Calculated properties

* a shorted capacitor of monoclinic (P21/c) ZrO2 (001) between N-ended TiN(111) electrodes, 8 cation planes thick, clamped to the polar phase's lattice, twofold axis a along the polar phase's long axis, rock-salt TiN strained to fit the film, abrupt single-domain model: RPBE on r2SCAN+rVV10 geometries (remark: not checked against measurements; the film didn't stay uniform, so its phase and any polarization are only the starting ones; an electrode reconstructed; an electrode reconstructed in the reference capacitor) energy relative to the same capacitor with a polar film -91 meV per formula unit
* a shorted capacitor of tetragonal (P42/nmc) HfO2 (100) between O-ended IrO2(100) electrodes, 8 cation planes thick, clamped to the polar phase's lattice, pseudocubic indices, fourfold axis in the plane along the polar phase's long axis, rutile IrO2 strained to fit the film, abrupt single-domain model: spin-polarized r2SCAN+rVV10 on geometries relaxed without spin (remark: not checked against measurements; the electrode is strained by up to 5.1%; the film didn't stay uniform, so its phase and any polarization are only the starting ones; an electrode reconstructed; the reference film became distorted at an interface) energy relative to the same capacitor with a polar film -2 meV per formula unit